According to r2SCAN+rVV10, a surface Ti atom (bonded to 5 O, and to Cl of the adsorbate; 0.8 Å below the adsorbate-free surface's top heavy atom; one of 2 alike) beside intact adsorbed SiH2Cl2 on TiO2(101) (anatase, clean surface) (adsorbed at an areal density of 0.86/nm²) (remark: at best metastable, as a reacted form is lower) has a d_min(Ti–O) of 1.79 Å, a maximum Ti–O bond length of 2.03 Å and a Ti–Cl(ads) bond length of 2.95 Å.